- D0a TaNi3: r2SCAN (remark: without LO-TO splitting) highest phonon wavenumber at q = 0 (without LO–TO splitting) 269 cm-1
- bismuth oxysulphide (Bi2O2S) (space group No. 58): PBEsol (remark: doubtful) total (electronic + ionic) dielectric constant 211.3
- CsKLi2ZrTe4 (space group No. 3): PBEsol total (electronic + ionic) dielectric constant 11.1
- HfNb3Si2C6 (space group No. 156): HSE06 calculated band gap E_g 0.00 eV
- TiOs2Pb (space group Fm-3m): LDA lowest zone-center optical phonon frequency (negative if imaginary) 160.7 cm-1
- HgZnSeS (space group Cc), +2.4% uniaxial strain along [010]: MACE-MPA-0 (machine-learned potential) (remark: without LO-TO splitting) highest phonon wavenumber at q = 0 (without LO–TO splitting) 267 cm-1
- TiFeCoSi (space group F-43m), +1.5% biaxial strain in the (001) plane, other dimensions held: vdW-DF calculated band gap E_g 0.00 eV
- hafnium ruthenium phosphide (HfRu2P2) (space group No. 139): MS-PBEl formation energy per atom -0.78 eV per atom
- copper indium tin sulfide (CuInSnS4) (space group No. 82): PET-OMAD-S+D3(BJ) (machine-learned potential) average volume per atom 21.7 Å3/atom
- Ti5Te (space group C2/m), on the lattice of Zr5Te: PBEsol (remark: without LO-TO splitting) highest phonon wavenumber at q = 0 (without LO–TO splitting) 210 cm-1
- hafnium niobium nitride (Hf2NbN2) (space group No. 160): r2SCAN average volume per atom 13.4 Å3/atom
- Zr-Cd-Ga compound ZrCdGa2 (space group No. 123): PBEsol formation energy per atom -0.44 eV per atom